Simulation summary

LaAgLi2Cl6 (space group R3); r²SCAN; shortest Li–Cl bond length: 2.49 angstrom; shortest Ag–Cl bond length: 2.67 angstrom; shortest La–Cl bond length: 2.77 angstrom
CsBSe2 (space group C2/c); r²SCAN+rVV10; shortest B–Se bond length: 2.08 angstrom; shortest Cs–Se bond length: 3.63 angstrom
C15H13FN2S (space group P-1); r²SCAN+rVV10; shortest C–H bond length: 1.08 angstrom; shortest C–N bond length: 1.33 angstrom; shortest C–F bond length: 1.35 angstrom; NN C–C separation: 1.37 angstrom; shortest C–S bond length: 1.73 angstrom
AuSb3 (space group R-3m); r²SCAN+rVV10; shortest Au–Sb bond length: 2.84 angstrom; NN Sb–Sb separation: 3.05 angstrom